Computed values

Formula & Symmetry & System & Theory & Remark & Result \\
\hline
α-In2Se3-type Ga2S3 monolayer & - & at +2% biaxial strain, in a form with sixfold metals and the middle anion centred (AbCaB), on the polar form's lattice & r²SCAN & not checked against measurements & total-energy difference E − E(polar) 586.43 meV per 5-atom cell \\
clean TiN(100) & - & reaction [C5H7O2]* + Ru(PhEt)(Et-chd) → [C5H7O2]Ru(PhEt)* + Et-chd (Ru(PhEt)(Et-chd) = (1-ethyl-1,4-cyclohexadiene)(ethylbenzene)ruthenium) at a full inhibitor layer of acetylacetone (enol) (bound by Hacac → C5H7O2* + ½ H2; 3.4 per nm²), 1.78 nm² supercell, gas pressure 10 Pa & transition-state theory on optB88-vdW//r2SCAN+rVV10 & not checked against measurements; from a constrained structure, not a true saddle; the final products' energy is unknown; with estimated vibrations & log10 of the net rate per site in s⁻¹ at 150 °C, ignoring competing reactions -53.5; log10 of the net rate per site in s⁻¹ at 250 °C, ignoring competing reactions -43.5; log10 of the net rate per site in s⁻¹ at 350 °C, ignoring competing reactions -36.7 \\
SiN:H (amorphous, H content 20 at.%, model Si44N62H26) & - & reaction Si-H + HF → Si-F + H2 of one molecule with one Si-H bond, cleavage of one 1.48 Å bond chosen for a low-lying transition state, the Si under attack having one H neighbor at 1.48 Å and three N at 1.69, 1.72 and 1.78 Å, the leaving H bonded to 1 Si & r2SCAN+rVV10 & barely checked against measurements; the glass is a bond-switching model; other bonds change too; probably about 0.2 eV too low, to judge by coupled cluster on molecules & saddle-point energy (isolated molecule + pristine glass taken as zero) 0.41 eV; reaction barrier measured from the molecule's most stable state beside the bond 1.27 eV \\
gaseous AsH2Ph & - & name: phenylarsine & r2SCAN-D4//ωB97X-D3(BJ) & not checked against measurements & vertical IP 8.96 eV; adiabatic IE 8.25 eV \\
gaseous CoHF2⁺ & - & quartet, rearranged, cation of: difluorohydridocobalt & ωB97X-D3(BJ) & - & Hirshfeld charge q(Co) 0.92 e; Hirshfeld charge q(H) 0.33 e; Hirshfeld q_min(F) -0.21 e; highest net charge on an individual fluorine atom from Hirshfeld population analysis -0.04 e; Hirshfeld spin density on Co 2.77; Hirshfeld spin density on H 0.00 \\
hydroxylated α-cristobalite SiO2(101) with 4.9 single silanols per nm² & - & etch step (*O)2SiF2 + HF(g) → (*O)SiF3 + *OH (HF breaking the Si-O back bond; once the site has reacted with 1 HF), simulation cell with a 1.63 nm² cross-section parallel to the surface & rev-vdW-DF2//r2SCAN+rVV10 & not checked against measurements & initial-state adsorption energy E_ads (negative values indicate binding) -0.60 eV; reaction energy relative to the separated reactants -0.22 eV; product energy relative to the isolated reactants, at the most favourable site found -0.44 eV \\
rutile tin dioxide & - & C(O), lowest formation energy configuration for each q & r²SCAN & not checked against measurements & lowest of the three principal elastic dipole components, charge +2, Fermi level pinned to the VBM (positive = lattice dilation) 0.7 eV; intermediate principal double-force moment of the defect (elastic dipole, positive = expansive), charge +2, Fermi level at the top of the valence band 7.2 eV; largest principal elastic dipole component, q = +2, Fermi level referenced to and set at the VBM (positive sign for lattice dilation) 20.4 eV \\
Sc-doped wurtzite GaN with Sc on 33.3% of cation sites, filling adjacent (0001) planes one after another & - & single-domain configuration, supercell of Ga32Sc16N48, σij = 0 for all components & r²SCAN & the same calculation in r2SCAN+rVV10 missed its lab check & d33 4.9 pm/V; d31 -2.2 pm/V; d15 -5.8 pm/V; effective d33,f of a film clamped by its substrate, along c 3.20 pm/V \\
Er-doped anatase TiO2 with 2 Er substituting for Ti and 1 oxygen vacancy per 8 formula units & - & lowest-energy config. found, stress σ = 0, s.g. P1, ideal anatase axes a ≤ b & r2SCAN+rVV10 & this method missed its lab check; the anatase cell is probably only metastable; the anatase cell is partly reconstructed & soft-mode wavenumber along a 515 cm^-1; b-axis soft-mode frequency 122 cm^-1; soft-mode frequency along the c axis 87 cm^-1; ratio of the soft-mode dielectric strength to the ionic permittivity along a 0.08; soft-mode fraction of the ionic dielectric constant along b 0.19; relative weight of the soft mode in the phonon part of the permittivity (E ∥ c) 0.11 \\
gas-phase dissociative ionization e⁻ + BMe(NMe3) → B(NMe3) + CH3⁺ + 2 e⁻ & - & - & B2GP-PLYP-D3(BJ)//ωB97X-D3(BJ) & not checked against measurements & Eth (thermochemical, 0 K) 13.25 eV \\
Pca2_1 ZrO2 (001) slab in vacuum (6 cation layers) & - & 3 adsorbed H2O per face in a 27 Å² cell, negative face given 1 H⁺ taken from the positive face, polar direction c & r2SCAN+rVV10 & not checked against measurements; some molecules are loosely bound and turn easily; sensitive to the arrangement of H; the k-mesh can miss a band edge & electron affinity from the bulk CBM at the positive polar surface 1.96 eV; bulk-referenced electron affinity (negative polarization face) 1.06 eV \\
gaseous AsEt2 & - & name: diethylarsenic & ωB97M-V without VV10//ωB97X-D3(BJ) & - & dipole moment μ 1.19 D \\
a-InGaZnO4 at a low density of 5.24 g/cm³ & - & O atom (bonded to 3 Ga at 1.84 to 1.93 Å), defect-free quenched configuration #3 & HSE06 on r2SCAN geometries & such values missed their lab check; a learned potential made the glass & nuclear quadrupole coupling constant C_Q of ¹⁷O 6.05 MHz \\
ordered Hf0.5Zr0.5O2 & No. 7 & (H(i)–V(Zr)) defect complex, polar orthorhombic phase, Hf and Zr in alternate (001) planes, charge -1, C1 symmetry, local vibrational mode: the 2nd highest of 3, a bend or wag of H across its bond to O & RPBE at r2SCAN's lattice & - & ω_harm 1022 cm^-1 \\
clean RuAl(110) & - & surface Ru atom (bonded to 6 Al and 4 Ru, and to 2 C and Ni of the adsorbate; 0.2 Å above the adsorbate-free surface's top heavy atom; one of 2 alike) beside intact adsorbed NiCp2, coverage = 1.00/nm2 & r2SCAN on r2SCAN+rVV10 geometries & partly dissociated, with a bond stretched by over 18% & Bader atomic charge q(Ru) in the electronic ground state -1.35 e; Bader charge of Ru with the core hole (hole charge included) -1.27 e \\
gas-phase protolysis IrCp(CO)2 + HCOOH → Ir(HCOO)(CO)2 + CpH & - & - & PW6B95-D3(BJ)//ωB97X-D3(BJ) & the same calculation in ωB97M-V missed its lab check on activation energies; part of the path wasn't followed, so the barrier may be higher & enthalpy of activation at 298 K (singlet pathway, from separated reactants) 97.6 kJ mol⁻¹ \\